According to r2SCAN, the Au2Bi/GaN(0001) metal-semiconductor junction has a specific interfacial energy of 1.08 J m-2.
At the r2SCAN level, ZrCu5 on ZnTe(001) shows a specific interfacial energy of 0.62 J m-2.
According to r2SCAN, the Mg2Au/SiGe(110) metal-semiconductor junction has a specific interfacial energy of 0.77 J m-2.
At the r2SCAN level, the Al/Si(100) metal-semiconductor junction shows a specific interfacial energy of 1.01 J m-2.